With LAK on r2SCAN geometries, we obtain for an O atom (bonded to 2 In and 2 Zn; 3.13 Å from the defect) at an O vacancy (charge +2; the missing O was bonded to 2 In and 2 Zn; nearest metals Zn at 2.3 Å, Zn at 2.4 Å, In at 2.5 Å, In at 2.6 Å and Zn at 2.9 Å) in a-In-Zn-O (cation ratio In:Zn = 1:3) (remark: such values missed their lab check; a learned potential made the glass) an oxygen-17 quadrupolar coupling C_Q of 1.70 MHz.

Calculations on H2* → 2 H* on Co/Si-terminated CoSi(100) at 8.5 Cl nm⁻² precoverage (slab area 1.17 × 10⁻¹⁴ cm² per cell) with r2SCAN+rVV10//rev-vdW-DF2 (remark: the same calculation in rev-vdW-DF2 missed its lab check on clean surfaces' barriers; the surface itself rearranges; the slab's lower magnetic state isn't used) yield a barrier height from the adsorbed reactant to the transition state of 0.10 eV, an E_a,rev (from separately adsorbed products) of 0.32 eV and a change in transition-state energy from the clean surface, with both energies relative to the gas of 0.29 eV.

Calculations on a Ga atom (bonded to 4 N at 1.86 to 2.05 Å; 1.9 Å from the defect's centre; 1.5 Å into the GaN from the interface at the N face (000-1) of GaN) at an N dangling bond (backed by three Ga) (charge -1; 1.1 Å into the GaN from the interface at the N face (000-1) of GaN) in a stack of HfO2 on GaN(0001) with PBEsol ΔSCF on HSE06 geometries (remark: atoms' shifts narrowly missed their lab check; one small model of the interface) yield a XPS binding-energy shift of Ga 2p from the same atom's defect-free value of -0.66 eV, a Ga 2p ΔBE, initial-state part (with defect minus without, same atom) of -0.62 eV and a final-state term of ΔE_B(Ga 2p) relative to the same atom in the defect-free model of -0.04 eV.

Calculations on the point defect Mn_Hf in ordered Hf0.5Zr0.5O2 (Pc, monoclinic) (polar orthorhombic phase, Hf and Zr in alternate (001) planes, charge +1, spin 2, about C1 symmetry, nucleus: Mn with 6 O at 1.87 to 1.99 Å, part of the defect and with the most spin) with HSE06 (remark: not checked against measurements; a state with opposed spins is lower; the ground state is unsure) yield a C_Q(⁵⁵Mn) of -10.9 MHz and an asymmetry of the EFG tensor of 0.88.

With binary-encounter-Bethe (BEB) theory on Hartree-Fock orbitals with an ωB97M-V threshold, we obtain for gaseous Te(CF3) (name: (trifluoromethyl)tellurium) (remark: this method missed its lab check) a maximum total electron-impact ionization cross section of 8.40 Å².

Calculations on CH3CH(CH3)OH on (111)-oriented rhodium with a preadsorbed MeCp density of 1.9 × 10¹⁴ cm⁻² (slab area 1.57 × 10⁻¹⁴ cm² per cell) with optB88-vdW//rev-vdW-DF2 (remark: the same calculation in rev-vdW-DF2 missed its lab check on clean surfaces; the clean surface's cell may differ in width; it binds differently on the clean surface) yield a change in adsorption energy relative to the clean surface (positive = weaker binding) of 0.05 eV.

Calculations on the (Nb_Hf + F_i) complex in monoclinic hafnium oxide (charge -1, spin 1/2, about C1 symmetry, nucleus: Nb with 7 O at 2.02 to 2.35 Å and 1 F at 2.50 Å, part of the defect and with the most spin) with PBEsol on HSE06 geometries (remark: not checked against measurements) yield a ⁹³Nb quadrupole coupling constant e²Qq/h of 74.2 MHz.

With optB88-vdW on rev-vdW-DF2 geometries, we obtain for an ordered monolayer of the sulfonic acid C18H38O3S (R-SO3H → RSO3* + ½ H2, R = octadecyl) on bare Ir(111) (5.24 molecules per nm², 1 per cell) (remark: not checked against measurements; noisy by about 0.05 eV) a substrate work function before coating of 5.77 eV.

Calculations on the point defect Rh_Ga in monoclinic gallium oxide (charge +2, spin 1, on the Ga site with 6 O at a mean 2.00 Å, about Cs symmetry, nucleus: O with 3 Ga at 1.92 to 2.10 Å and 1 Rh at 2.01 Å, 2.01 Å from the atom with the most spin, mean of 2 alike) with HSE06 yield a ¹⁷O A_iso of 0.34 MHz, an anisotropic ¹⁷O hyperfine coupling constant b (A∥ = a + 2b) of -2.71 MHz, an eQV_zz/h at the ¹⁷O nucleus of -4.04 MHz, an asymmetry of the EFG tensor of 0.57, a local spin population from Voronoi analysis of 0.012 electrons and an integrated p spin density inside the atomic PAW sphere of 0.007 electrons.

With optB88-vdW//rev-vdW-DF2, we obtain for the reaction AlI3* → AlI2* + I* on Al/Ni-terminated NiAl(110) precovered with 3.2 CH2CHCH2 per nm² (0.94 nm² cell) (remark: the same calculation in rev-vdW-DF2 missed its lab check on clean surfaces' barriers; the layer rearranges into a higher form than its reference, and a lower one may exist; the surface itself rearranges) a barrier height from the adsorbed reactant to the transition state of 0.39 eV.

Calculations on an In atom (neighbours O at 2.11, 2.12, 2.16, 2.19, 2.29 and 2.35 Å; nearest metal Ga at 3.05 Å; 2.94 Å from the defect) at interstitial H (charge +1; as a hydroxyl; nearest metals Ga at 2.4 Å, Ga at 2.4 Å, Ga at 2.4 Å, In at 2.8 Å and In at 2.9 Å) in a-In-Ga-O (cation ratio In:Ga = 2:1) with HSE06 on r2SCAN geometries (remark: such values missed their lab check, which had only other elements; a learned potential made the glass) yield an indium-115 quadrupolar coupling C_Q of -144 MHz and an asymmetry η_Q of the quadrupole coupling tensor of 0.71.

With PBEsol + Kubo-Greenwood, we obtain for aluminum atoms randomly occupying silicon lattice sites in nickel disilicide (NiSi2) (Fm-3m, cubic) (4% of Si sites, equivalent to 2.9 per 100 total lattice sites, no thermal vibrations, isotropic average) (remark: over 15% unsure, as the sampled cells differ; the extrapolation to zero broadening is over 20% unsure) a residual resistivity ρ_0 of 6.3 μΩ cm and a residual electrical resistivity normalized by defect concentration of 2.2 μΩ cm per % of sites.

Calculations on the cleavage of the Si–N bond in the silicon nitride model cluster Si(NH2)(OH)2-NHSiH3 by aqueous OH⁻ in the presence of N(CH3)4⁺ (microsolvated by 3 additional H2O, c(preassociated etchant) = 1 mol/L, associative path) with r2SCAN-D4/SMD//B3LYP-D4 (remark: this method missed its lab check) yield a ΔG_RC relative to isolated reactants (T = 25 °C) of -15.5 kJ/mol, an activation free energy ΔG‡ from the isolated reactants to TS1 at 25 °C (H transfer with formation of the Si-O bond) of 39.0 kJ/mol, a G_rel of the 1st intermediate (adduct, T = 25 °C, referenced to separated reactants) of 14.0 kJ/mol, a Gibbs free energy of TS2 (2 H transfers) relative to the separated reactants at 25 °C of 18.1 kJ/mol, a Gibbs free energy change from the separated reactants to the second intermediate, an adduct, at 25 °C of -15.9 kJ/mol and a free energy of TS3 with respect to the isolated reactants at 25 °C for Si–N bond cleavage with 2 hydrogen transfers of 34.2 kJ/mol.

Calculations on the removal of one surface atom as TaO(g) on initially clean cubic TaN(100) with 10.4 nm⁻² of N replaced, each by 2 O (periodic surface cell, 0.77 nm² in area) with RPBE//r2SCAN+rVV10 (remark: not checked against measurements; a rebuilt layer, which a real surface needn't reach; an upper bound; r2SCAN+rVV10's magnetism here may be an artefact; the slab may be too thin; the starting surface has a lower form) yield a removal energy at the easiest site found, with any ligands taken from the surface of 6.37 eV.

Calculations on an F atom (in F5Mo; bonded to Mo, and to Sn of the surface) of reacted MoF6 (split into F5Mo (on O and Sn) and F (on Sn)) on bare rutile SnO2(110) (coverage 0.78 per nm²) with PBEsol ΔSCF on r2SCAN+rVV10 geometries (remark: not checked against measurements; other products may be lower; less sure, as electrons probably drifted into a level that the hole pulls down) yield a F 1s binding energy minus that of F bonded to Mo in gaseous MoF6 of -1.33 eV.

Calculations on the point defect B_In in w-indium nitride (q = +1, S = 1/2, B displaced from the lattice site) with r2SCAN + T-matrix (remark: not checked against measurements; the defect's scattering is probably a little low; a charged defect's resonance can depend on the cell's size; leaves out scattering by the defect's spin or reorientation) yield a frequency of the lowest phonon-scattering resonance, sharp or broad, determined from scattering phase shifts of 4.5 THz.

With HSE06, we obtain for the point defect Ru_Ge in rutile germanium dioxide a d_min(Ru–O), q = +1 of 1.91 Å, a ruthenium displacement from the lattice site in the +1 charge state of 0.00 Å, a d_min(Ru–O), q = 0 of 1.94 Å, a ruthenium displacement from the lattice site in the 0 charge state of 0.00 Å, a d_min(Ru–O), q = -1 of 1.98 Å and a ruthenium displacement from the lattice site in the -1 charge state of 0.00 Å.

With PBEsol, we obtain for iron (Fe) (Im-3m, cubic) (under (123)[11-1] shear, all other stress components relaxed) an elastic strain energy per atom at a shear strain of 19.5% of 99.6 meV atom⁻¹, an elastic strain energy per atom at a shear strain of 21% of 111.1 meV atom⁻¹, an elastic strain energy per atom at a shear strain of 21.9% of 117.7 meV atom⁻¹, an elastic strain energy per atom at a shear strain of 22.8% of 124.0 meV atom⁻¹ and an elastic strain energy per atom at a shear strain of 24.5% of 135.3 meV atom⁻¹.

With r2SCAN+rVV10, we obtain for a free-standing α-PbO2-type (Pbcn) TiO2(100) slab with 6 cation layers (planes indexed using lattice constants 4.5, 5.5, 4.9 Å, after adsorption of 1 H2O on each face of the 27 Å² cell) (remark: not checked against measurements; these methods wrongly put other TiO2 phases below rutile) a total energy minus the energies of bulk rutile (P42/mnm) and isolated H2O at 0 K of 180.9 meV per cation and a bulk energy difference ΔE (parent crystal minus P42/mnm rutile) of -26.6 meV per cation.

With r2SCAN ΔSCF, we obtain for the (F_O + Ga_Zr) complex in monoclinic zirconia (charge 0, on the O site with 3 Zr at 2.05 to 2.16 Å, atom: Ga with 5 O at 1.91 to 2.06 Å and 1 F at 2.32 Å, part of the defect) (remark: such values missed their lab check, which had only other elements) a Ga 2p XPS chemical shift vs. Ga on the Zr site (q = -1) of 0.39 eV, an initial-state term of ΔE_B(Ga 2p) (reference: Ga on the Zr site, defect charge -1) of 0.36 eV and a final-state contribution to the Ga 2p core-level shift relative to Ga on the Zr site in charge state -1 of 0.03 eV.

With r2SCAN ΔSCF, we obtain for a Zn atom (neighbours O at 1.85, 1.90, 2.03 and 2.31 Å; nearest metal Zn at 2.82 Å; 2.3 Å from the defect) at an O vacancy (charge +2; the missing O was bonded to 1 Ga and 2 Zn; nearest metals Zn at 2.3 Å, Zn at 2.6 Å, Ga at 2.9 Å, Zn at 3.1 Å and Zn at 3.1 Å) in a-Ga-Zn-O (cation ratio Ga:Zn = 1:2) (remark: not checked against measurements; a learned potential made the glass; without the cell's charged background, about 0.2 eV higher per unit of positive charge) a Zn 2p core-level binding energy shift relative to the Zn average in the defect-free film of 0.56 eV.

Calculations on the point defect Ta_Nb in Nb4N3 (I4/mmm, tetragonal) (most favorable crystallographically distinct site, rich conditions limited only by the pure elements or spontaneous vacancies, no other intermetallics or compounds included) with PBEsol on r2SCAN geometries (remark: not checked against measurements) yield a heat of solution of bulk tantalum at the Nb-rich limit of 0.07 eV and a heat of solution of bulk tantalum at the N-rich limit of -1.97 eV.

With r2SCAN+rVV10, we obtain for La/V co-substituted Pca2₁ HfO2 (La on 9.38% of cation sites, V on 9.38% of cation sites) (zero external stress, random alloy modelled by one Hf26La3V3O64 SQS) (remark: the polar phase is strongly distorted) an average Born effective charge of La of 4.32 e, an average Born effective charge of Hf of 5.28 e, an average Born effective charge of V of 5.20 e and an average Born effective charge of O of -2.59 e.

Calculations on diffusion of interstitial He in TiAlN2 (I4_1/amd, tetragonal) (in the direction of most rapid transport, [001]) with r2SCAN + harmonic transition-state theory (remark: not checked against measurements; most of the impurity would be trapped at vacancies, so a measured diffusivity would be lower) yield a log10 of the diffusion coefficient in m²/s at 100 °C of -9.9, a log10 of the diffusion coefficient in m²/s at 400 °C of -8.5, a log10 of the diffusion coefficient in m²/s at 800 °C of -7.8, an Arrhenius activation energy E_a of diffusion at 400 °C of 0.24 eV and a common logarithm of the diffusion frequency factor D₀ in m²/s at 400 °C of -6.7.

Calculations on an O atom (bonded to 3 In and 1 Zn; 3.86 Å from the defect) at an O vacancy (charge +2; the missing O was bonded to 2 In and 2 Zn; nearest metals Zn at 2.0 Å, In at 2.2 Å, Zn at 2.3 Å, In at 2.4 Å and In at 3.6 Å) in a-In-Zn-O (cation ratio In:Zn = 2:1) with r2SCAN (remark: such values missed their lab check; a learned potential made the glass; includes a lasting rearrangement of the glass) yield an oxygen-17 quadrupolar coupling C_Q of -3.28 MHz and an asymmetry η_Q of the quadrupole coupling tensor of 0.18.

Calculations on the (P_Si + O_i) complex in alpha-quartz silica (spin-polarized, total moment 1 μB at charge state 0 and 0 μB at charge state -1, not the lowest-energy structure but a metastable one at charge state 0) with r2SCAN (remark: one vibration describes it poorly; such values missed their lab check) yield an effective vibrational quantum ħΩ at charge 0 along the generalized coordinate Q between charge states 0 and -1 of 30 meV, a Huang–Rhys factor in charge state -1, starting from the geometry of charge state 0 of 42, an effective vibrational quantum ħΩ at charge -1 along the generalized coordinate Q between charge states 0 and -1 of 48 meV and a 0 K emission peak width (FWHM) for capture of a CBM electron by the 0 charge state of 0.62 eV.

With HSE06, we obtain for the (Pt_Si + Li_i) complex in c-silicon (most favourable atomic arrangement for each defect charge) (remark: the spin is unsure) an ε(0/-1) − E_VBM at ΔV/V = -1.5% (hydrostatic) of 0.925 eV, an ε(0/-1) − E_VBM at ΔV/V = +1.5% (hydrostatic) of 0.916 eV, a (0/-1) charge transition level above the VBM at -1% strain under uniaxial stress along [110], most favorable defect orientation of 0.883 eV and a (0/-1) charge transition level above the VBM at +1% strain under uniaxial stress along [110], most favorable defect orientation of 0.910 eV.

With HSE06, we obtain for a regular Hf atom (as a self-trapping site) near the interface of HfO2/SiO2 on Si0.75Ge0.25(001) strained to Si (a-HfO2, 2.8 Å from interface 3 = 2nd SiO2/HfO2 interface, 5×O coordination) (remark: one site in one model) a total spin moment in charge state 0 of 0.00 μ_B.

Calculations on dissociation of adsorbed SiCl4 into SiCl3* and Cl* on the Ru/Si-terminated (110) surface of CsCl-type RuSi at an extra Si precoverage of 14.4 nm⁻² (slab area 0.97 × 10⁻¹⁴ cm² per cell) with harmonic transition-state theory on RPBE//rev-vdW-DF2 (remark: DFT didn't follow the whole path; the reactant is unbound in this method, so this means little) yield a log10 of the rate constant of the forward reaction in s⁻¹ at 200 °C of 0.4, a log10 of the rate constant of the forward reaction in s⁻¹ at 300 °C of 2.5 and a log10 of the rate constant of the forward reaction in s⁻¹ at 400 °C of 4.0.

With ωB97M-V/SMD//B3LYP-D4, we obtain for the third transition state in the aqueous cleavage of the Ge-Ge bond of Ge(GeH3)(OH)2-GeH3 (a cluster model of germanium) by OH⁻ (no further explicit waters, etchant at 1 mol/L, associative path; at this point: H transfer) an intrinsic atomic orbital partial charge on the central germanium atom of 1.33 e and a leaving-germanium IAO charge of -0.04 e.

Calculations on Hacac adsorbed on Al/Cu-terminated θ-CuAl2(101) (Hacac: acetylacetone (enol)) with detailed balance with unit sticking on optB88-vdW//rev-vdW-DF2 (remark: the same calculation in rev-vdW-DF2 missed its lab check on binding energies) yield a base-10 logarithm of the desorption rate constant in s⁻¹ at 200 °C of 4.0, a base-10 logarithm of the desorption rate constant in s⁻¹ at 300 °C of 6.5 and a base-10 logarithm of the desorption rate constant in s⁻¹ at 400 °C of 8.3.

With r2SCAN, we obtain for a Ge vacancy near the interface of HfO2 on Ge(001) (4.7 Å into the Ge from interface 1, the upper (001) face of Ge against HfO2, at a site bonded to 4 Ge) (remark: one site in one model; not converged with the cell's size; the same calculation in HSE06 missed its lab check) a defect effective U parameter centered on charge state 0 of 0.34 eV, a defect effective U parameter centered on charge state -1 of 0.10 eV, a defect effective U parameter centered on charge state -2 of 0.55 eV and a defect effective U parameter centered on charge state -3 of 0.28 eV.